{"compound": "zinc blende AlN with Ga on 12.5% of the cation sites and La on 12.5% of the cation sites", "system": "stress-free, one quasi-random Al36Ga6La6N48 cell", "method": "HSE06 on r2SCAN+rVV10 geometries", "remark": "not checked against measurements", "highest filled level relative to the wurtzite phase's (aligned at the anions) [eV]": -0.06, "lowest empty level relative to the wurtzite phase's (aligned at the anions) [eV]": -0.06}